RbMgSbBr6 (P312); r²SCAN (remark: doubtful); mean electron effective mass: 1.13 electron masses
ZnCdMg2Te4 (R3m, rhombohedral), (11-20) facet, thickness t = 6.7 Å; optB88-vdW (remark: doubtful: it includes the strain energy of another functional's geometry); surface energy: 0.4 J/m²
Hf2CSn (R3m), (11-20) surface, 9.9 Å film; HSEsol; calculated band gap: 0.0 eV
Al2CuRh2FeTi2 (P-4m2, tetragonal), neutral Fe on the Cu site (Fe_Cu), supercell size: 32 atoms, reference: pure elements; HSE06 (remark: doubtful: it includes the strain energy of another functional's geometry); formation energy: 0.1 eV
PdBaGe3 (I4mm, tetragonal), (1 0 0) facet, thickness t = 9.1 Å; optB88-vdW; work function: 3.8 eV
Mg3Y3PtPd2 (P-62m), (10-10) surface, 19.0 Å film; r²SCAN; work function: 3.1 eV
ScBa2P2 (C2/c, monoclinic), P-site Se (Se_P), 1 in every 12 substituted; GGA-PBEsol; density of states within about 0.4 eV of the Fermi level: 0.616 states/eV per atom
delafossite ScCuO2 (R-3m), (11-20) surface, 4.8 Å film; LDA; electron affinity: 2.3 eV